Simulation summary

The reaction N-H* + PO(OMe)3 → N-PO(OMe)2* + MeOH (first ligand exchange) on β-Si3N4(0001) (NH2: 6.0/nm², NH: 6.0/nm²) (simulation box cross-sectional area: 1.50 nm2) was studied in transition-state theory on HSE06-D3(BJ)//r2SCAN+rVV10 with a ωB97M-V cluster correction (remark: r2SCAN+rVV10 missed its lab check on barriers), where its log10 k for the surface reaction of the adsorbed reactant (k in s⁻¹, 100 °C) equals -11.6, its log10 k for the surface reaction of the adsorbed reactant (k in s⁻¹, 200 °C) equals -6.6, its log10 k for the surface reaction of the adsorbed reactant (k in s⁻¹, 300 °C) equals -3.4 and its log10 k for the surface reaction of the adsorbed reactant (k in s⁻¹, 400 °C) equals -1.1.